First-principles data

crystal & case & functional & remark & result \\
\hline
amorphous In-Ga-Zn oxide (In:Ga:Zn = 1:3:2) & O atom (bonded to 1 In, 1 Ga and 2 Zn at 1.86 to 2.32 Å), defect-free, quenched sample 5 & r2SCAN meta-GGA & such values missed their lab check; a learned potential made the glass & quadrupole coupling C_Q of ¹⁷O -2.89 MHz; field-gradient asymmetry η 0.44 \\
melt-quenched amorphous InGaZnO4 (quench rate 270 K/ps) & O atom (bonded to 1 In, 1 Ga and 1 Zn; 2.53 Å from the defect) at an O vacancy holding two H (charge 0; as two H on metals; the missing O was bonded to 1 In, 1 Ga and 2 Zn; nearest metals Ga at 1.8 Å, Zn at 2.0 Å, In at 2.2 Å, Zn at 2.3 Å and In at 3.6 Å) & HSE06 on r²SCAN geometries & such values missed their lab check; a learned potential made the glass; the sign means little, as η is near 1 & quadrupole coupling C_Q of ¹⁷O -4.61 MHz \\
amorphous form of In2O3 & O atom (bonded to 3 In; 2.37 Å from the defect) at an O vacancy holding two H (charge 0; as two H on metals; the missing O was bonded to 4 In; nearest metals In at 2.0 Å, In at 2.1 Å, In at 2.9 Å, In at 3.2 Å and In at 3.6 Å) & r2SCAN meta-GGA & such values missed their lab check; a learned potential made the glass; the structure isn't a minimum in HSE06 & quadrupole coupling C_Q of ¹⁷O 4.08 MHz; field-gradient asymmetry η 0.45 \\
a-In-Ga-O (cation ratio In:Ga = 1:1) & O atom (bonded to 1 In and 2 Ga; to 1 In and 3 Ga without the defect; 2.10 Å from the defect) at an O vacancy (charge +2; the missing O was bonded to 3 In and 1 Ga; nearest metals In at 2.2 Å, Ga at 2.3 Å, In at 2.5 Å, In at 2.6 Å and Ga at 3.8 Å) & r2SCAN meta-GGA & such values missed their lab check; a learned potential made the glass & quadrupole coupling C_Q of ¹⁷O 5.02 MHz; field-gradient asymmetry η 0.66 \\
In-Ga-Zn oxide (amorphous, 2:1:1 metal atomic ratio) & O atom (bonded to 1 In and 3 Zn at 1.98 to 2.12 Å), undefected host, quenched structure no. 6 & LAK on r²SCAN geometries & such values missed their lab check; a learned potential made the glass & quadrupole coupling C_Q of ¹⁷O -1.73 MHz \\
a-In-Ga-O (cation ratio In:Ga = 1:5) & O atom (bonded to 2 In and 2 Ga; 2.68 Å from the defect) at an O vacancy holding one H (charge +1; as H on metal; the missing O was bonded to 1 In and 2 Ga; nearest metals Ga at 1.8 Å, In at 2.2 Å, Ga at 2.3 Å, Ga at 3.4 Å and Ga at 3.7 Å) & r2SCAN meta-GGA & such values missed their lab check; a learned potential made the glass & quadrupole coupling C_Q of ¹⁷O -3.24 MHz; field-gradient asymmetry η 0.83 \\
a-In-Ga-O (cation ratio In:Ga = 3:1) & O atom (bonded to 1 In and 2 Ga; 1.83 Å from the defect) at interstitial H (charge -1; as a hydroxyl; nearest metals In at 2.7 Å, In at 2.7 Å, In at 2.7 Å, Ga at 2.8 Å and In at 3.2 Å) & HSE06 on r²SCAN geometries & such values missed their lab check; a learned potential made the glass; metals trap two of the electrons, and in HSE06 such forms are almost never as stable as charge +1; includes a lasting rearrangement of the glass & quadrupole coupling C_Q of ¹⁷O 4.33 MHz \\
In-Ga-Zn oxide (amorphous, 1:1:2 metal atomic ratio) & O atom (bonded to 2 In and 1 Ga; 2.78 Å from the defect) at interstitial H (charge -1; as a hydroxyl; nearest metals Zn at 2.3 Å, Zn at 2.4 Å, In at 2.5 Å, Ga at 2.6 Å and Ga at 2.8 Å) & LAK on r²SCAN geometries & such values missed their lab check; a learned potential made the glass; it may ionize in a larger cell; metals trap two of the electrons, and in HSE06 such forms are almost never as stable as charge +1 & quadrupole coupling C_Q of ¹⁷O 4.44 MHz \\
In-Ga-Zn oxide (amorphous, 4:1:1 metal atomic ratio) & O atom (bonded to 4 In; 3.20 Å from the defect) at an O vacancy holding two H (charge +2; as one H on metal and a hydroxyl; the missing O was bonded to 3 In and 1 Zn; nearest metals Zn at 1.9 Å, In at 2.1 Å, In at 2.2 Å, In at 2.4 Å and In at 3.6 Å) & HSE06 on r²SCAN geometries & such values missed their lab check; a learned potential made the glass & quadrupole coupling C_Q of ¹⁷O -1.12 MHz \\
amorphous In-Ga-Zn oxide (In:Ga:Zn = 4:2:3) & O atom (bonded to 2 In and 1 Zn; 3.22 Å from the defect) at interstitial H (charge -1; as H on metal; nearest metals In at 1.9 Å, In at 1.9 Å, Ga at 2.8 Å, Ga at 2.9 Å and In at 3.2 Å) & LAK on r²SCAN geometries & such values missed their lab check; a learned potential made the glass; usually not the lowest form at this charge & quadrupole coupling C_Q of ¹⁷O 3.27 MHz \\
In-Ga-Zn oxide (amorphous, 2:2:1 metal atomic ratio) & O atom (bonded to 2 Ga and 1 Zn; 3.13 Å from the defect) at interstitial H (charge -1; as a hydroxyl; nearest metals Zn at 2.4 Å, Ga at 2.5 Å, In at 2.5 Å, In at 3.0 Å and Ga at 3.2 Å) & LAK on r²SCAN geometries & such values missed their lab check; a learned potential made the glass; it may ionize in a larger cell; metals trap two of the electrons, and in HSE06 such forms are almost never as stable as charge +1 & quadrupole coupling C_Q of ¹⁷O 5.29 MHz \\
a-In-Zn-O (cation ratio In:Zn = 1:5) & O atom (bonded to 1 In and 3 Zn; 3.53 Å from the defect) at interstitial H (charge -1; as H on metal; nearest metals Zn at 1.7 Å, Zn at 1.9 Å, Zn at 2.3 Å, Zn at 2.6 Å and Zn at 3.1 Å) & LAK on r²SCAN geometries & such values missed their lab check; a learned potential made the glass; usually not the lowest form at this charge & quadrupole coupling C_Q of ¹⁷O -1.84 MHz \\
In-Ga-Zn oxide (amorphous, 10:1:1 metal atomic ratio) & O atom (bonded to 2 In and 1 Ga at 1.87 to 2.19 Å), undefected host, quenched structure no. 3 & r2SCAN meta-GGA & such values missed their lab check; a learned potential made the glass & quadrupole coupling C_Q of ¹⁷O 3.07 MHz; field-gradient asymmetry η 0.57 \\
amorphous In-Ga-Zn oxide (In:Ga:Zn = 1:2:1) & O atom (bonded to 2 In and 1 Ga; 3.96 Å from the defect) at interstitial H (charge -1; as H on metal; nearest metals Ga at 1.7 Å, In at 2.1 Å, In at 2.4 Å, Zn at 2.8 Å and In at 3.0 Å) & r2SCAN meta-GGA & such values missed their lab check; a learned potential made the glass; usually not the lowest form at this charge; includes a lasting rearrangement of the glass & quadrupole coupling C_Q of ¹⁷O 5.60 MHz; field-gradient asymmetry η 0.26 \\
In-Ga-Zn oxide (amorphous, 1:3:6 metal atomic ratio) & O atom (bonded to 1 Ga and 3 Zn; 3.73 Å from the defect) at an O vacancy (charge +2; the missing O was bonded to 1 Ga and 3 Zn; nearest metals Zn at 2.1 Å, Ga at 2.3 Å, Zn at 2.5 Å, Zn at 2.6 Å and Zn at 3.1 Å) & HSE06 on r²SCAN geometries & such values missed their lab check; a learned potential made the glass; includes a lasting rearrangement of the glass & quadrupole coupling C_Q of ¹⁷O 5.02 MHz \\
amorphous form of Ga2O3 & O atom (bonded to 3 Ga; 3.43 Å from the defect) at interstitial H (charge +1; as a hydroxyl; nearest metals Ga at 2.4 Å, Ga at 2.5 Å, Ga at 3.0 Å, Ga at 3.3 Å and Ga at 3.4 Å) & LAK on r²SCAN geometries & such values missed their lab check; a learned potential made the glass & quadrupole coupling C_Q of ¹⁷O 5.78 MHz \\